First-principles data

Within HSE06, NaNbO₂ (P6₃/mmc) is found to have a calculated Eg (direct) of 2.41 eV.

Sr₂Ca₃SF₈ (P-3m1) was studied in HSE06, where its calculated Eg (direct) equals 4.81 eV.

Within r²SCAN, Al₂BN₃ (Cmc2₁) is found to have a calculated density of 3.39 g/cm³, a decomposition energy ΔEd (compound minus competing phases) of 192 meV atom⁻¹ and an atomisation energy per atom of 5.98 eV per atom.

Y₂Ru₃Ge₅ (P4/mnc) was studied in r²SCAN, where its net magnetic moment μ equals 0.00 Bohr magnetons per atom.

BaSr(CN₂)₂ (R-3m) was studied in HSEsol, where its calculated bandgap energy equals 4.16 eV.

an YIrAl(100) slab (Pnma) was studied in r²SCAN, where its electron work function equals 2.84 eV.

Within r²SCAN, Ag₃Bi₄O₁₂ (R-3) is found to have a formation energy of -0.64 eV per atom.

Within r²SCAN, HfRu₂Ta₃O₁₂ (Cmm2) is found to have a net magnetic moment μ of 0.06 Bohr magnetons per atom.

Ba₇Ir₂O₁₂ (R32) was studied in r²SCAN, where its atomic volume equals 17.7 Å^3/atom.

MgPd₃Sb₈ (R-3) was studied in r²SCAN, where its net magnetic moment μ equals 0.00 Bohr magnetons per atom.

AgAl2 (Fm-3m) was studied in r²SCAN, where its net magnetic moment μ equals 0.00 Bohr magnetons per atom.

inverse Heusler Mn₂CoSi (F-43m) was studied in r²SCAN, where its atomic volume equals 11.2 Å^3/atom.

Within HSE06, Cs₂HfS₄ (Cmcm) is found to have a calculated Eg (direct) of 2.53 eV.

Within r²SCAN, Zr2Sn (Pnma) (no spin) is found to have an atomic volume of 22.4 Å^3/atom.

Within PBEsol, Sc₂ZrRu₂Zn₂ (I4/mmm) is found to have a G-modulus of 48 GPa and a Young's modulus E of 126 GPa.

Ca₂NBr (R-3m) was studied in HSE06, where its calculated bandgap energy equals 3.55 eV.

Within r2SCAN+rVV10, TlCaAl₃Si₅O₁₆ (P-1) is found to have an average surface energy of the equilibrium crystal shape of 0.57 J/m^2, a Wulff area fraction of the main facet family of 65 %, a flatness of the Wulff polyhedron of 3.66, an elongation of the equilibrium morphology of 1.24, an equilibrium crystal shape (ECS) sphericity Ψ of 0.66 and an energy of formation for a particle 5 nanometres in size of -2.980 eV per atom.

a Chevrel-phase UMo₆S₈(11-20) slab was studied in r²SCAN, where its Ead (intact H₂, r2SCAN) equals -0.35 eV.

a CoNi₇Si₈(01-1) slab (P-1) (spin-restricted) was studied in r²SCAN, where its surface energy γ equals 2.05 J/m^2.

Ir7Zn4Ge6 (Im-3m) was studied in r²SCAN, where its calculated bandgap energy equals 0.00 eV.

Sr₂Nb₂SiO₇ (Pca2₁) was studied in r²SCAN, where its calculated bandgap energy equals 1.49 eV.

Within r²SCAN, MgHfN₂ (I4₁/amd) is found to have a net magnetic moment μ of 0.00 Bohr magnetons per atom.

Within band alignment in G0W0 (on r2SCAN's bands), a MgMoS₄(001) slab (P-42m) is found to have a G0W0 ionization potential of the most stable surface of 7.07 eV and a G0W0 electron affinity of 5.23 eV.

AgNiF₃ (Cmcm) was studied in r2SCAN, with the LDA for the positron, where its perfect-crystal positron annihilation lifetime equals 140 ps.